r2SCAN+rVV10 gives the tungsten disilicide (110)/single-layer zirconium diselenide contact an unrelaxed work of separation W_sep of 0.942 J/m^2, a vertical distance between the monolayer and the surface of 2.67 Å, a WF of the contact of 4.29 eV and a vacuum level change (sheet-covered minus bare surface) of 0.757 eV.

r2SCAN+rVV10 with HSE06 band edges gives the anti-K2NiF4-type Ca4P2O (001)/bixbyite lutetium oxide (100) interface a valence band offset of Ca4P2O with respect to Lu2O3 of 3.42 eV and a conduction band offset of Ca4P2O with respect to Lu2O3 of -0.259 eV.

HSE06 with r2SCAN's spin-orbit shift gives monolayer Mo0.5W0.5Se2 stacked on monolayer tungsten disulfide a computed energy gap of WS2 of 2.04 eV and a computed energy gap of Mo0.5W0.5Se2 of 1.76 eV.

r2SCAN+rVV10 predicts that a wolframite-type zinc tungstate (010)/quartz-type aluminum arsenate (01-12) junction has a shortest film–substrate distance of 1.82 Å.

r²SCAN predicts that chalcopyrite CuInTe2 has a net magnetization of 0.00 μB per atom.

r²SCAN predicts that rhenium on top of zinc telluride (110) has an interfacial energy per unit area (γ_int) of 1.71 J/m^2.

a dielectric-dependent hybrid + SOC predicts that the barium titanate–Ba0.5Sr0.5HfO3 heterointerface, pseudomorphic on SrZr0.5Sn0.5O3(001) has a valence band offset of BaTiO3 with respect to Ba0.5Sr0.5HfO3 of 0.819 eV, a computed energy gap of BaTiO3 of 3.05 eV and a computed energy gap of Ba0.5Sr0.5HfO3 of 6.01 eV.

r2SCAN+rVV10 with HSE06 band edges predicts that the hexagonal molybdenum ditelluride (0001)/monoclinic zinc metavanadate (201) interface has a valence band offset of MoTe2 with respect to ZnV2O6 of 2.87 eV and a conduction band offset of MoTe2 with respect to ZnV2O6 of 0.492 eV.